Au5Zn3 (Cmmm) by r2SCAN -> DOS at the Fermi level 0.25 per eV per atom
Nb12PdGa3 (Pmmm) by r2SCAN -> DOS at the Fermi level 1.29 per eV per atom
Sr2Rh4Bi3 (Cmce) by r2SCAN -> DOS at the Fermi level 0.65 per eV per atom
Co5Ga3Sn2 (Cmcm) by r2SCAN -> DOS at the Fermi level 0.58 per eV per atom
LaPd4In3 (R-3m) by r2SCAN -> DOS at the Fermi level 0.47 per eV per atom
Y2Co2Si2C (C2/m) by r2SCAN -> DOS at the Fermi level 0.50 per eV per atom
Nb5SnB2 (I4/mcm) by r2SCAN -> DOS at the Fermi level 0.41 per eV per atom
Sr3La (P-6m2) by r2SCAN -> DOS at the Fermi level 0.40 per eV per atom
BaZnSb2 (Pnma) by r2SCAN+rVV10 -> DOS at the Fermi level 0.074 per eV per atom
MgAu5Ge (P4/mmm) by r2SCAN -> DOS at the Fermi level 0.33 per eV per atom
La2Rh4Ga3Sn (P-4m2) by r2SCAN -> DOS at the Fermi level 0.52 per eV per atom
YMg14Sn (Amm2) by r2SCAN -> DOS at the Fermi level 0.42 per eV per atom